r2SCAN meta-GGA predicts that NbSiC2 (P3m1) (+1.6% biaxial strain in the (0001) plane) has a near-Fermi-level density of states (DOS, window half-width ≈ 0.4 eV) of 0.320 states/eV per atom.
DFT (PBEsol) predicts that lanthanum tantalate (P-4m2) has a theoretical band gap of 1.97 eV.
PBE+U predicts that BaSr2Mn10O17 (R-3m) has a V/N of 13.0 Å³ per atom.
DFT (PBE) gives W2MoSi6 (C222) (+1.6% biaxial strain in the (100) plane) (remark: without LO-TO splitting) a top zone-centre optical mode of 394 cm-1.
r2SCAN meta-GGA gives BST50 (P4/mmm) (+2.4% uniaxial strain along [100]) an electron effective mass m* of 0.63 m_0.
GFN1-xTB (tight binding) predicts that β-silicon nitride (+3.6% uniaxial strain along [11-20], other dimensions held) has a theoretical band gap of 4.46 eV. As measured, unstrained Si3N4 (amorphous) has a band gap of 5.0 eV (approximate value).
DFT (PBEsol) predicts that LiAuSe (P6_3/mmc) (remark: without LO-TO splitting) has a top zone-centre optical mode of 226 cm-1.
DFT-LDA gives NbZrCN (P4/mmm) (-1% uniaxial strain along [100]) a DOS at E_F of 0.346 states/eV per atom, a mean Fermi velocity ⟨v_F⟩ of 7.965 10⁵ m/s, a strain energy of 1.598 meV per atom and a uniaxial stress σ (positive in tension) of -4.497 GPa.